DFT results

PBEsol on r²SCAN geometries run on TiN(111)–orthorhombic Hf0.5Zr0.5O2–TiN(111) sandwich structure with its oxygen content raised by 5.6 atoms/nm², interstitial F (2.1 Å into the orthorhombic Hf0.5Zr0.5O2 from the electrode's outer plane that the polarization points away from; nearest its centre are F at 0.0 Å, Ti at 2.1 Å and Zr at 2.1 Å) in a stack (remark: atoms' shifts narrowly missed their lab check; one small model of the interface; the oxide has a head-to-head domain wall) finished: Ti 2p ΔBE due to the defect (initial state, single atom, r = 2.1 Å from the defect centre) = -0.15 eV, Zr 3d ΔBE due to the defect (initial state, single atom, r = 2.1 Å from the defect centre) = 0.01 eV, Zr 3d ΔBE due to the defect (initial state, single atom, r = 2.2 Å from the defect centre) = -0.27 eV, O 1s ΔBE due to the defect (initial state, single atom, r = 2.3 Å from the defect centre) = -0.60 eV, initial-state contribution to the defect-induced O 1s binding-energy shift ΔEB of an individual atom 2.4 Å from the defect center (algebraically lower of 2 distinct shifts at that distance) = -0.49 eV, defect-induced O 1s core-level binding energy shift (initial-state approximation, single atom at 2.4 Å from the defect centre, higher-valued of 2 groups there) = -0.25 eV
PBEsol on r²SCAN geometries run on metal-insulator-metal stack (amorphous HfO2, TiN(001) electrodes), Ti vacancy (in the electrode's outer plane; nearest its centre are N at 2.2 Å, N at 2.2 Å and N at 2.2 Å) in a stack (remark: atoms' shifts narrowly missed their lab check; one small model of the interface; the stack has a lower, rebuilt form) finished: mean initial-state Ti 2p core-electron binding energy shift (ΔCEBE) induced by the defect on 2 atoms lying 2.9 Å from its centre = 0.03 eV, defect-induced Ti 2p XPS binding energy shift in the initial-state approximation, averaged over the 3 atoms forming the lower-valued of 2 sets located 3.0 Å from the center of the defect = 0.01 eV, defect-induced Ti 2p core-level binding energy shift (initial-state approximation, single atom at 3.0 Å from the defect centre, higher-valued of 2 groups there) = 0.04 eV, Hf 4f ΔBE due to the defect (initial state, single atom, r = 3.1 Å from the defect centre) = -0.37 eV, O 1s ΔBE due to the defect (initial state, single atom, r = 3.6 Å from the defect centre) = -0.12 eV, N 1s ΔBE due to the defect (initial state, single atom, r = 3.6 Å from the defect centre) = -0.04 eV